DFT results

Calculations on the molybdenum osmium boride MoOsB₂ (Pmc2₁, no. 26) with r2SCAN yield a mean atomic volume of 10.1 Å3/atom. Calculations on BeSi₄O₉ (P4₂, no. 77) with r2SCAN yield a mean atomic volume of 12.6 Å3/atom.